Simulation summary

Compound, Space group, System, experiment, Method, Remark, Result
α-cristobalite SiO₂(101) surface with 4.9 single silanol groups per nm², -, "ordered monolayer of the aminosilane C15H35NSi (O-H* + R-SiMe2(NMe2) → O-SiMe2R* + HNMe2, R = undecyl), 2.45 molecules/nm², 2 per cell", -, rev-vdW-DF2, -, number of gauche bonds in the tails 0 per cell; mean number of bonds to the surface 1 per molecule; mean bond length from the molecule's Si to the surface's O 1.69 Å
aqueous cleavage of the Si-Ge bond of Si(OSiH3)3-GeH3 (a cluster model of SiGe under its native oxide) by water, -, "direct mechanism in pure water, no adduct, 3 extra explicit H2O, alternative to the lowest-energy path found", -, ωB97M-V/C-PCM//B3LYP-D4, this method missed its lab check; ωB97M-V's barriers for Ge and SiGe are far above those from measured etch rates, Gibbs energy barrier at 25 °C (largest rise from the reactants or any minimum reached first) 102.3 kJ/mol
"HNMe2 adsorbed on Si(111), with one H on each top Si atom", -, "intact molecule, surface coverage 0.87 nm^-2", -, RPA@PBEsol//r2SCAN+rVV10, not checked against measurements, adsorption energy (negative if bound) -0.19 eV
the gas-phase reaction Cd(NEtMe)2 → CdH(NEtMe) + MeN=CHMe, -, -, -, PBE0-D3(BJ), not checked against measurements, activation enthalpy at 298 K (one step) 165.5 kJ/mol; activation entropy at 298 K and 1 bar (one step) -11 J/(mol K)
OH⁻ attack on an In(OH)₂(H₂O)-PH₂ cluster representing InP with In–P bond rupture in aqueous medium, -, "3 further explicit waters, etchant at 1 mol/L, an alternative to the lowest path found, hydrolysis", -, r2SCAN-D4/SMD//B3LYP-D4, "this method missed its lab check; the metal has fewer neighbors than in many solids, so may react far more easily than its film; the metal may hold too few waters; ωB97M-V's barriers on metals are below measured ones", Gibbs energy barrier at 25 °C (largest rise from the reactants or any minimum reached first) 111.9 kJ/mol
Mo(PF₃)₄* → Mo(PF₃)₃* + PF₃* on Si-terminated Mo₃Si(110), -, -, -, optB88-vdW//rev-vdW-DF2, this method puts whole depositions too far uphill, reaction energy (each species adsorbed separately) -1.15 eV
InGaZnO₄ (space group R3m) doped with 3.1×10²¹ cm⁻³ Sc on 25% of the Zn sites, -, "non-SOC calculation, crystal with distinct Ga and Zn layers, ordered array of charge-neutral dopants, undoped lattice constants from r2SCAN", -, TASK on r2SCAN geometries, not checked against measurements, shift of the conduction band edge on doping (aligned at the host's cores) -0.064 eV; spectral weight kept by the conduction band edge 98 %; share of the conduction band edge on Sc 1.3 %
clean Ru(0001), -, "reaction HfCl4 → HfCl3* + Cl* at a full inhibitor layer of 1,2,4-triazole (bound by triazole → C2H3N3*; 3.8 per nm²), less one molecule per cell,, 1.57 nm² slab cell, gas phase at 10 Pa", -, transition-state theory on optB88-vdW//r2SCAN+rVV10, "not checked against measurements; an unconfirmed saddle; the inhibitors move aside, over an unknown barrier; with estimated vibrations", "log10 of the net rate per site in s⁻¹, ignoring competing reactions (150 °C) 3.7; log10 of the net rate per site in s⁻¹, ignoring competing reactions (250 °C) 3.2; log10 of the net rate per site in s⁻¹, ignoring competing reactions (350 °C) 2.9"
oxidative addition RhCl(PF₃)(g) + N₂H₄(g) → Rh(NH₂)₂Cl(PF₃)(g), -, -, -, transition-state theory with Eckart tunneling on PBE0-D3(BJ)//ωB97X-D3(BJ), "the same calculation in ωB97M-V missed its lab check on rates; needs a change of spin, so may be far slower; may be far slower at low pressure; a path in another spin may be far faster", "log10 of the rate constant in cm³ molecule⁻¹ s⁻¹ (100 °C, triplet path, high-pressure limit) -20.7; log10 of the rate constant in cm³ molecule⁻¹ s⁻¹ (200 °C, triplet path, high-pressure limit) -19.3; log10 of the rate constant in cm³ molecule⁻¹ s⁻¹ (300 °C, triplet path, high-pressure limit) -18.4; log10 of the rate constant in cm³ molecule⁻¹ s⁻¹ (400 °C, triplet path, high-pressure limit) -17.7"
tetragonal Cu₆TlS₄, "I4/mmm, tetragonal", -, "a = 3.946, c = 24.23 Å (powder diffraction)", r2SCAN, -, lattice constant a 3.891 Å; lattice constant c 24.220 Å
"amorphous multicomponent oxide with In, Ga and Zn cations in a mole ratio of 5:1:6", -, "H atom (neighbours Zn at 1.65 Å (which has 4 O), In at 1.89 Å (5 O); nearest O at 2.55 and 2.68 Å) at an O vacancy holding two H (charge +2; as one H on metal and a hydroxyl; the missing O was bonded to 1 In and 3 Zn; nearest metals Zn at 1.8 Å, In at 2.0 Å, Zn at 2.4 Å, Zn at 2.4 Å and In at 3.6 Å)", -, LAK on r2SCAN geometries, "such values missed their lab check, which had only other elements; a learned potential made the glass; includes a lasting rearrangement of the glass", quadrupole coupling C_Q of ²H 0.057 MHz; field-gradient asymmetry η 0.57
gas-phase reaction Ni(CO)3(PF3) → Ni(CO)2(PF3) + CO, -, -, -, a collision-limit estimate on ωB97M-V//PBE0-D3(BJ), "not checked against measurements; unsure, as CCSD(T) disagrees", log10 of an upper bound on the high-pressure rate constant in s⁻¹ (200 °C) 6.8; log10 of an upper bound on the high-pressure rate constant in s⁻¹ (300 °C) 8.9; log10 of an upper bound on the high-pressure rate constant in s⁻¹ (400 °C) 10.3
periclase (MgO), -, "vanadium at the magnesium position, 1×10^20 uncharged defects per cm³, each with 3 unpaired electrons", -, PBEsol (partly with r2SCAN force constants) + T-matrix and Boltzmann transport, the same calculation in r2SCAN missed its lab check; leaves out scattering by the defect's spin or reorientation, lattice thermal conductivity at 300 K (free paths limited by boundaries to 20 nm) 18.7 W/(m K); lattice thermal conductivity at 300 K (free paths limited by boundaries to 100 nm) 30.1 W/(m K); lattice thermal conductivity at 300 K (free paths limited by boundaries to 1000 nm) 40.3 W/(m K)
HF + SiF₂(NH₂)(NHSiH₃) → SiH₃(NH₂) + SiF₃(NH₂) (in water), -, "1 molar in pure water, molecules treated as undissociated, explicit solvent omitted", -, r2SCAN-D4/SMD//B3LYP-D4, checked against only a few measurements; the continuum hydrates HF too weakly, Gibbs energy of reaction at 25 °C -63.6 kJ/mol
rocksalt ZrN, -, "carbon–vacancy pair moving on the nitrogen sublattice, path: the lowest for long-range travel", -, PBEsol, a rival form or path lies close; not checked against measurements, migration volume (positive if pressure raises the barrier) 4.6 Å³; slope of the migration barrier with tensile biaxial strain in the (001) plane (minimum over orientations) -390 meV/%; slope of the migration barrier with tensile biaxial strain in the (001) plane (maximum over orientations) 9 meV/%; slope of the migration barrier with tensile strain under uniaxial stress along [100] (minimum over orientations) -164 meV/%; slope of the migration barrier with tensile strain under uniaxial stress along [100] (maximum over orientations) 171 meV/%
missing oxygen atom in a low-density amorphous InGaZnO₄ network of 5.24 g/cm³, -, "168-atom supercell, sample 7", -, r2SCAN, a learned potential made the glass; not checked against measurements; the RPA puts such levels lower in energy, "transition level below conduction band (+2/0, between each charge's most stable site) -0.10 eV"
cubic AlRh, "Pm3̄m, cubic", Cᵢ center, -, PBEsol, not checked against measurements, "formation energy relative to that of C's most stable site (extreme Rh-rich limit, where a native defect costs no energy) 0.62 eV; formation energy relative to that of C's most stable site (extreme Al-rich limit, where a native defect costs no energy) 1.04 eV; formation energy relative to that of C's most stable site (chemical potentials midway between their two extremes) 0.12 eV"
sinoite (Si₂N₂O), -, "V_{Si} center, charge -1, spin 1/2, about C1 symmetry, nucleus: O with 2 Si at 1.62 to 1.63 Å, 2.64 Å from the atom with the most spin", -, DD-PBE0 on HSE06 geometries, this charge is never the stable one, isotropic ¹⁷O hyperfine coupling a -7.20 MHz; axial ¹⁷O hyperfine coupling b (A∥ = a + 2b) -6.11 MHz; quadrupole coupling eQVzz/h of ¹⁷O -5.29 MHz; net spin on the atom (in its Voronoi cell) 0.032 electrons
"NH₃* on CH₂CHCH₂-precovered Mo(110), 2.7 CH₂CHCH₂ nm⁻²", -, 1.12 nm² surface supercell, -, rev-vdW-DF2, this method missed its lab check on clean surfaces, adsorption energy (negative if bound) -0.85 eV; change in adsorption energy from the clean surface (positive if weaker) 0.27 eV
single B-for-Ti substitution 2.8 Å deep in the Si/Ti-terminated C54-TiSi₂(131) slab, -, "lattice constants ordered a < b < c, boron displaced from the site upon relaxation", -, rev-vdW-DF2, "this method missed its lab check on pure metals; a host atom moved far off its site; metastable, as the impurity lies lower away from the site", "substitution energy (B taken from gaseous BH3 minus 3/2 H2, Ti returned to solid Ti) 2.93 eV"
"amorphous multicomponent oxide with In, Ga and Zn cations in a mole ratio of 1:3:6", -, "O atom (bonded to 1 In, 1 Ga and 2 Zn; 3.48 Å from the defect) at an O vacancy holding one H (charge -1; as H on metal; the missing O was bonded to 2 In, 1 Ga and 1 Zn; nearest metals In at 2.0 Å, Zn at 2.0 Å, Ga at 2.5 Å, In at 2.6 Å and Zn at 3.1 Å)", -, LAK on r2SCAN geometries, "such values missed their lab check; a learned potential made the glass; the structure isn't a minimum in HSE06; metals trap two of the electrons, and in HSE06 such forms are almost never as stable as charge +1; includes a lasting rearrangement of the glass; the sign means little, as η is near 1", quadrupole coupling C_Q of ¹⁷O 1.22 MHz
gaseous SiH2FCl, -, name: chlorofluorosilane, -, ωB97M-V//ωB97X-D3(BJ), -, vertical ionization energy 11.92 eV; adiabatic ionization energy 11.54 eV
first transition state in the aqueous cleavage of the Si-O bond of SiF2-O in the ring SiF2O(SiH2O)4 (a cluster model of SiO2) by HF2⁻, -, "3 further explicit waters, etchant at 1 mol/L, associative path; at this point: Si-F forms", -, B3LYP-D4/C-PCM, -, Si-O distance (bond to the leaving group) 1.612 Å; magnitude of the imaginary frequency 181 cm-1; Si-F distance (forming bond) 2.272 Å; angle between the forming bond and the bond to the leaving group 82 degrees
gas-phase ion-pair formation e⁻ + GeMe(OH)3 → Ge(OH)3⁻ + CH3⁺ + e⁻, -, -, -, ωB97M-V//ωB97X-D3(BJ), not checked against measurements, thermochemical threshold energy at 0 K 10.67 eV